DFT results

BiRbGeO4 in P2_1/m, monoclinic by DFT (r2SCAN) -> quadrupole coupling size (Bi) 427 MHz, highest NQR line (Bi) 71.1 MHz, field gradient Vzz (Ge) -6.98 ×10²¹ V/m², field gradient's asymmetry (Ge) 0.38, quadrupole coupling size (Ge) 33.1 MHz, highest NQR line (Ge) 5.45 MHz
HfTi6In in Amm2 by DFT (r2SCAN) -> quadrupole coupling size (In) 13.3 MHz, highest NQR line (In) 2.21 MHz
C24H28LiN8PrS4 in I-4, tetragonal by r2SCAN+rVV10 -> quadrupole coupling size (S) 32.0 MHz, highest NQR line (S) 16.5 MHz
GaPd2Sr2 in Immm, orthorhombic by DFT (r2SCAN) -> quadrupole coupling size (Pd) 151 MHz, highest NQR line (Pd) 41.2 MHz, field gradient Vzz (Ga) 5.60 ×10²¹ V/m², field gradient's asymmetry (Ga) 0.50, quadrupole coupling size (Ga) 23.1 MHz, highest NQR line (Ga) 12.0 MHz
Ca3IrAl3Si2 in P-62m by DFT (r2SCAN) -> quadrupole coupling size (Al) 6.49 MHz, highest NQR line (Al) 1.84 MHz, field gradient Vzz (Si) -4.73 ×10²¹ V/m², field gradient's asymmetry (Si) 0.00
CoY3La in C2/m, monoclinic by DFT (r2SCAN) -> quadrupole coupling size (Co) 125 MHz, highest NQR line (Co) 24.9 MHz
MgMn4Sn6 in I-42m by DFT (r2SCAN) -> quadrupole coupling size (Mn) 37.2 MHz, highest NQR line (Mn) 10.4 MHz
In4Mg4Ca5 in I4/m, tetragonal by DFT (r2SCAN) -> quadrupole coupling size (In) 90.1 MHz, highest NQR line (In) 14.2 MHz
BeKCsBr4 in P2_1/m, monoclinic by r2SCAN+rVV10 -> quadrupole coupling size (K) 1.66 MHz, highest NQR line (K) 0.869 MHz, field gradient Vzz (Be) 0.07 ×10²¹ V/m², field gradient's asymmetry (Be) 0.18, quadrupole coupling size (Be) 0.089 MHz, highest NQR line (Be) 0.045 MHz
AgPdLa2Sb4 in P-4m2, tetragonal by r2SCAN+rVV10 -> quadrupole coupling size (Pd) 29.6 MHz, highest NQR line (Pd) 8.87 MHz, field gradient Vzz (Ag) 1.98 ×10²¹ V/m², field gradient's asymmetry (Ag) 0.00
Pd4NiLa2As3 in P-4m2, tetragonal by DFT (r2SCAN) -> quadrupole coupling size (Ni) 9.07 MHz, highest NQR line (Ni) 4.53 MHz
Bi3In3Y10 in P-62m, hexagonal by DFT (r2SCAN) -> quadrupole coupling size (Bi) 226 MHz, highest NQR line (Bi) 37.4 MHz
V2RuPt2 in C2/m by DFT (r2SCAN) -> quadrupole coupling size (Ru) 78.6 MHz, highest NQR line (Ru) 21.2 MHz
Cu2GaAlTe4 in I-42m by r2SCAN+rVV10 -> quadrupole coupling size (Ga) 1.36 MHz, highest NQR line (Ga) 0.679 MHz, field gradient Vzz (Al) 0.077 ×10²¹ V/m², field gradient's asymmetry (Al) 0.00, quadrupole coupling size (Al) 0.272 MHz, highest NQR line (Al) 0.082 MHz
C12H24Br2CaN6O7 in C2, monoclinic by r2SCAN+rVV10 -> quadrupole coupling size (Br) 37.2 MHz, highest NQR line (Br) 20.7 MHz
GdBaCl5 in C2/c, monoclinic by r2SCAN+rVV10 -> quadrupole coupling size (Gd) 277 MHz, highest NQR line (Gd) 155 MHz